Simulation summary

At the r2SCAN+rVV10 level, monoclinic Y6CN2 [No. 12] shows a surface energy of the lowest termination of the easiest face of 1.08 J/m² and a work function of the lowest termination of the easiest face of 3.74 eV.